Formula	Space group	Case	Method	Remark	Isotropic ¹⁷⁷Hf hyperfine coupling a [MHz]	Axial ¹⁷⁷Hf hyperfine coupling b (A∥ = a + 2b) [MHz]
monoclinic hafnium oxide	#14	Oᵢ, charge +1, spin 1/2, about C1 symmetry, nucleus: Hf with 8 O at 2.08 to 2.28 Å, 2.17 Å from the atom with the most spin	HSE06	the isotropic part lacks core polarization	-16.7	-0.45
ordered Hf₀.₅Zr₀.₅O₂	#7	Cu_Hf, polar orthorhombic phase, Hf and Zr in alternate (001) planes, charge -2, spin 1/2, about C1 symmetry, nucleus: Hf with 7 O at 2.04 to 2.30 Å, 3.65 Å from the atom with the most spin	PBEsol on HSE06 geometries	hardly checked against measurements for such a metal; the isotropic part lacks core polarization	4.50	0.88
HfSiO₄ (hafnium silicate)	#141	Si_Hf, charge +2, spin 1, about C1 symmetry, nucleus: Hf with 8 O at 2.05 to 2.56 Å, 4.07 Å from the atom with the most spin	r²SCAN on HSE06 geometries	a lower, rearranged state exists; the isotropic part lacks core polarization	-7.51	0.23